DFT results

Compound & Symmetry & System & Functional & Remark & Result \\
\hline
Ca2CuGe2 & C2/m & +0.5% uniaxial strain along [100] & PBEsol & - & near-Fermi-level density of states (DOS, window half-width ≈ 0.2 eV) 0.320 states/eV per atom; ΔE vs. the undeformed cell 0.111 meV atom⁻¹; applied uniaxial stress (σ > 0 for tension) 0.484 GPa \\
Mo₂S₄Te₂Zr & P3̄m1 & - & rev-vdW-DF2 & - & near-Fermi-level density of states (DOS, window half-width ≈ 0.2 eV) 0.250 states/eV per atom \\
GeLaPd₂Sb & P4/nmm & - & WC & - & near-Fermi-level density of states (DOS, window half-width ≈ 0.2 eV) 0.419 states/eV per atom \\
NiRu₄ & Immm & - & r2SCAN & - & near-Fermi-level density of states (DOS, window half-width ≈ 0.2 eV) 0.928 states/eV per atom \\
Pt₂S₄TaTe₂ & C2/m & - & PBEsol & - & near-Fermi-level density of states (DOS, window half-width ≈ 0.2 eV) 0.596 states/eV per atom \\
MgTiRh4Zn2 & P4/mmm & - & LDA & - & near-Fermi-level density of states (DOS, window half-width ≈ 0.2 eV) 0.370 states/eV per atom \\
Ag₇Ir & Fm3̄m & under 12 GPa pressure & LDA (VWN) & - & near-Fermi-level density of states (DOS, window half-width ≈ 0.2 eV) 0.411 states/eV per atom \\
AgBaMg₂Si & I4mm & biaxially strained by +3% in the (001) plane, cell otherwise fixed & r2SCAN & doubtful: the average over energy may be far from the value at the Fermi level itself, and can even change the other way & near-Fermi-level density of states (DOS, window half-width ≈ 0.2 eV) 0.431 states/eV per atom \\
CuPd₂Sn₄ & R3̄m & +3% biaxial strain parallel to (112̄0) & GAM & - & near-Fermi-level density of states (DOS, window half-width ≈ 0.2 eV) 0.413 states/eV per atom; ΔE vs. the undeformed cell 5.649 meV atom⁻¹; average in-plane stress (σxx + σyy)/2 (tensile > 0) 1.169 GPa \\
AuGa₂LaRh & P4/nmm & - & rVV10 & - & near-Fermi-level density of states (DOS, window half-width ≈ 0.2 eV) 0.804 states/eV per atom \\
ordered BaCu₂In₁.₅Ga₀.₅ & P4̄m2 & - & LDA & doubtful & near-Fermi-level density of states (DOS, window half-width ≈ 0.2 eV) 0.629 states/eV per atom \\
TaW4Cr4 & I4/mmm & at 3 GPa & PBEsol & - & near-Fermi-level density of states (DOS, window half-width ≈ 0.2 eV) 0.553 states/eV per atom \\
Al₃CoSi₂Y₃ & P6̄2m & [0001], [11̄00] shear strain component = +4.5% & HSE06 & - & near-Fermi-level density of states (DOS, window half-width ≈ 0.2 eV) 0.190 states/eV per atom; ΔE vs. the undeformed cell 12.85 meV atom⁻¹; τ_shear 4.899 GPa \\
Ni2Cu3In5 & P3m1 & - & PBEsol & - & near-Fermi-level density of states (DOS, window half-width ≈ 0.2 eV) 0.521 states/eV per atom \\
ordered Ti₂Sn₀.₅Si₀.₅C & P6̄m2 & +0.5% uniaxial strain parallel to [112̄0] & r2SCAN & - & near-Fermi-level density of states (DOS, window half-width ≈ 0.2 eV) 0.395 states/eV per atom; ΔE vs. the undeformed cell 0.260 meV atom⁻¹; applied uniaxial stress (σ > 0 for tension) 1.272 GPa \\
Ge₂Ni₃Ru₃Si₂ & Cm & -0.5% biaxial strain parallel to (010) & HSE06 & - & near-Fermi-level density of states (DOS, window half-width ≈ 0.2 eV) 0.359 states/eV per atom; ΔE vs. the undeformed cell 0.507 meV atom⁻¹; average in-plane stress (σxx + σyy)/2 (tensile > 0) -1.098 GPa \\
InNi₃Pd₃Sn & Pm & -1% biaxial strain parallel to (010) & vdW-DF2 & - & near-Fermi-level density of states (DOS, window half-width ≈ 0.2 eV) 0.750 states/eV per atom \\
CuF₆Tc & R3̄ & -0.75% biaxial strain parallel to (0001) & r2SCAN & doubtful: the average over energy may be far from the value at the Fermi level itself, and can even change the other way & near-Fermi-level density of states (DOS, window half-width ≈ 0.2 eV) 1.478 states/eV per atom \\
ordered Zr₁.₅Ti₁.₅Ir & R32 & - & PBEsol & - & near-Fermi-level density of states (DOS, window half-width ≈ 0.2 eV) 1.284 states/eV per atom \\
CrAl8 & I4/mmm & - & LDA & - & near-Fermi-level density of states (DOS, window half-width ≈ 0.2 eV) 0.577 states/eV per atom; spin polarization near the Fermi level -6.41 %; maximum local spin moment 1.821 Bohr magnetons \\
Ni₅RhTaW & Amm2 & - & OFR2 & - & near-Fermi-level density of states (DOS, window half-width ≈ 0.2 eV) 0.670 states/eV per atom \\
ordered MnS₀.₅Se₀.₅ & I4₁/amd & - & r2SCAN & not the ground state & near-Fermi-level density of states (DOS, window half-width ≈ 0.2 eV) 0.094 states/eV per atom; spin polarization near the Fermi level 38.06 %; maximum local spin moment 4.509 Bohr magnetons \\
Au₆MgTa & P4/mmm & +2.4% biaxial strain parallel to (100) & r2SCAN+SOC & - & near-Fermi-level density of states (DOS, window half-width ≈ 0.2 eV) 0.500 states/eV per atom \\
Al₅IrPt₄ & P4/mmm & using the IrCo₄Al₅ cell parameters & HSE06 & - & near-Fermi-level density of states (DOS, window half-width ≈ 0.2 eV) 0.214 states/eV per atom \\